Simulation summary

[non-spin-polarized r2SCAN+rVV10//rev-vdW-DF2] decomposition of *Sc(C2H4)Cl2 to *ScCl2 and *C2H4 over Al3Sc(111) (remark: the same calculation in rev-vdW-DF2 missed its lab check; these minima needn't be the lowest): forward barrier from the local minimum just before the transition state = 0.411 eV, reverse barrier from the local minimum just after the transition state = 0.028 eV
[non-spin-polarized r2SCAN+rVV10//rev-vdW-DF2] surface reaction BO(ads) → B(ads) + O(ads) on Mo(321) (remark: the same calculation in rev-vdW-DF2 missed its lab check; these minima needn't be the lowest): forward barrier from the local minimum just before the transition state = 0.892 eV, reverse barrier from the local minimum just after the transition state = 0.451 eV
[non-spin-polarized r2SCAN+rVV10//rev-vdW-DF2] reaction SiF2I* → SiF2* + I* on MnP-type RhSi(011) (remark: the same calculation in rev-vdW-DF2 missed its lab check; these minima needn't be the lowest): forward barrier from the local minimum just before the transition state = 0.008 eV, reverse barrier from the local minimum just after the transition state = 0.356 eV
[non-spin-polarized r2SCAN+rVV10//rev-vdW-DF2 in VASP] reaction HN(CH3)2* → N(CH3)2* + H* on hexagonal MoSi2(10-11) (remark: the same calculation in rev-vdW-DF2 missed its lab check; these minima needn't be the lowest): forward barrier from the local minimum just before the transition state = 0.488 eV, reverse barrier from the local minimum just after the transition state = 0.720 eV
[non-spin-polarized r2SCAN+rVV10//rev-vdW-DF2] reaction CH3CHCHC* → CH2CHCHC* + H* on IrAl(110) (remark: the same calculation in rev-vdW-DF2 missed its lab check; these minima needn't be the lowest): forward barrier from the local minimum just before the transition state = 0.568 eV, reverse barrier from the local minimum just after the transition state = 0.684 eV
[non-spin-polarized r2SCAN+rVV10//rev-vdW-DF2 in VASP] reaction SiH3SiH2* → SiH3* + SiH2* on C49-TiSi2(021) (remark: the same calculation in rev-vdW-DF2 missed its lab check; these minima needn't be the lowest): forward barrier from the local minimum just before the transition state = -0.003 eV, reverse barrier from the local minimum just after the transition state = 0.431 eV
[non-spin-polarized r2SCAN+rVV10//rev-vdW-DF2] the reaction SiBrI3* → SiBrI2* + I* on HfSi(210) (remark: the same calculation in rev-vdW-DF2 missed its lab check; these minima needn't be the lowest): forward barrier from the local minimum just before the transition state = 0.063 eV, reverse barrier from the local minimum just after the transition state = 0.039 eV
[non-spin-polarized r2SCAN+rVV10//rev-vdW-DF2 in VASP] the reaction Ti(N(CH3)2)2(NH2)* → Ti(N(CH3)2)(NH2)* + N(CH3)2* on TiN(100) (remark: the same calculation in rev-vdW-DF2 missed its lab check; these minima needn't be the lowest): forward barrier from the local minimum just before the transition state = 1.425 eV, reverse barrier from the local minimum just after the transition state = 0.732 eV
[non-spin-polarized r2SCAN+rVV10//rev-vdW-DF2 in VASP] surface reaction SiO(ads) → O(ads) + Si(ads) on Ir(211) (remark: the same calculation in rev-vdW-DF2 missed its lab check; these minima needn't be the lowest): forward barrier from the local minimum just before the transition state = 1.152 eV, reverse barrier from the local minimum just after the transition state = 0.389 eV
[non-spin-polarized r2SCAN+rVV10//rev-vdW-DF2] the reaction SiFI* → SiF* + I* on PtSi(011) (remark: the same calculation in rev-vdW-DF2 missed its lab check; these minima needn't be the lowest): forward barrier from the local minimum just before the transition state = 0.061 eV, reverse barrier from the local minimum just after the transition state = 0.657 eV
[non-spin-polarized r2SCAN+rVV10//rev-vdW-DF2] the reaction SiHCl* → SiCl* + H* on NbSi2(10-12) (remark: the same calculation in rev-vdW-DF2 missed its lab check; these minima needn't be the lowest): forward barrier from the local minimum just before the transition state = 0.023 eV, reverse barrier from the local minimum just after the transition state = 0.231 eV
[non-spin-polarized r2SCAN+rVV10//rev-vdW-DF2 in VASP] dissociation step *NH2NH → *NH2 + *NH on the (211) facet of Rh (remark: the same calculation in rev-vdW-DF2 missed its lab check; these minima needn't be the lowest): forward barrier from the local minimum just before the transition state = 0.722 eV, reverse barrier from the local minimum just after the transition state = 0.539 eV
[non-spin-polarized r2SCAN+rVV10//rev-vdW-DF2 in VASP] dissociation step *BHN(CH3)2 → *N(CH3)2 + *BH on the (110) facet of W (remark: the same calculation in rev-vdW-DF2 missed its lab check; these minima needn't be the lowest): forward barrier from the local minimum just before the transition state = 1.059 eV, reverse barrier from the local minimum just after the transition state = 1.029 eV
[non-spin-polarized r2SCAN+rVV10//rev-vdW-DF2 in VASP] decomposition of *CHCC to *CH and *C2 over RhAl(110) (remark: the same calculation in rev-vdW-DF2 missed its lab check; these minima needn't be the lowest): forward barrier from the local minimum just before the transition state = 1.184 eV, reverse barrier from the local minimum just after the transition state = 0.623 eV
[non-spin-polarized r2SCAN+rVV10//rev-vdW-DF2 in VASP] reaction CH3O* → CH3* + O* on NiSi2(111) (remark: the same calculation in rev-vdW-DF2 missed its lab check; these minima needn't be the lowest): forward barrier from the local minimum just before the transition state = 2.489 eV, reverse barrier from the local minimum just after the transition state = 2.277 eV
[non-spin-polarized r2SCAN+rVV10//rev-vdW-DF2] reaction CH2C(CH2)CHO* + O* → CH2C(CH2)CO* + OH* on the Ru(0001) surface (remark: the same calculation in rev-vdW-DF2 missed its lab check; these minima needn't be the lowest): forward barrier from the local minimum just before the transition state = 1.222 eV, reverse barrier from the local minimum just after the transition state = 0.996 eV
[non-spin-polarized r2SCAN+rVV10//rev-vdW-DF2 in VASP] decomposition of *CH3NH2 to *CH3 and *NH2 over CoAl(110) (remark: the same calculation in rev-vdW-DF2 missed its lab check; these minima needn't be the lowest): forward barrier from the local minimum just before the transition state = 2.185 eV, reverse barrier from the local minimum just after the transition state = 2.228 eV
[non-spin-polarized r2SCAN+rVV10//rev-vdW-DF2 in VASP] reaction CH3CH2CH2CH* → CH3CH2CH2C* + H* on CoSi(100) (remark: the same calculation in rev-vdW-DF2 missed its lab check; these minima needn't be the lowest): forward barrier from the local minimum just before the transition state = 0.205 eV, reverse barrier from the local minimum just after the transition state = 0.243 eV
[non-spin-polarized r2SCAN+rVV10//rev-vdW-DF2] the reaction NH3* + O* → NH2* + OH* on RuAl(100) (remark: the same calculation in rev-vdW-DF2 missed its lab check; these minima needn't be the lowest): forward barrier from the local minimum just before the transition state = 0.187 eV, reverse barrier from the local minimum just after the transition state = 0.103 eV
[non-spin-polarized r2SCAN+rVV10//rev-vdW-DF2 in VASP] the reaction C2H2* → CHC* + H* on Al3Ti(110) (remark: the same calculation in rev-vdW-DF2 missed its lab check; these minima needn't be the lowest): forward barrier from the local minimum just before the transition state = 0.469 eV, reverse barrier from the local minimum just after the transition state = 0.097 eV
[non-spin-polarized r2SCAN+rVV10//rev-vdW-DF2 in VASP] reaction Ta(NH)Br2* → TaNBr2* + H* on ε-TaN(10-11) (remark: the same calculation in rev-vdW-DF2 missed its lab check; these minima needn't be the lowest): forward barrier from the local minimum just before the transition state = 1.058 eV, reverse barrier from the local minimum just after the transition state = 0.998 eV
[non-spin-polarized r2SCAN+rVV10//rev-vdW-DF2] the reaction Al(CH3)2ClF* → Al(CH3)2F* + Cl* on Al3Ta(110) (remark: the same calculation in rev-vdW-DF2 missed its lab check; these minima needn't be the lowest): forward barrier from the local minimum just before the transition state = 0.722 eV, reverse barrier from the local minimum just after the transition state = 0.092 eV
[non-spin-polarized r2SCAN+rVV10//rev-vdW-DF2] reaction CH3CH* → CH2CH* + H* on δ-Ni2Si(100) (remark: the same calculation in rev-vdW-DF2 missed its lab check; these minima needn't be the lowest): forward barrier from the local minimum just before the transition state = 0.241 eV, reverse barrier from the local minimum just after the transition state = 0.466 eV
[non-spin-polarized r2SCAN+rVV10//rev-vdW-DF2 in VASP] reaction Ti(Cp)* → Ti(cyclo[CCHCHCHCH])* + H* on γ-TiAl(110) (remark: the same calculation in rev-vdW-DF2 missed its lab check; these minima needn't be the lowest): forward barrier from the local minimum just before the transition state = 1.754 eV, reverse barrier from the local minimum just after the transition state = 0.676 eV